DFT results

Calculations on Tm2O2Se (#139) with DFT (r2SCAN) (remark: 4f moments left out) yield a magnetic moment of 0.00 μ_B/atom.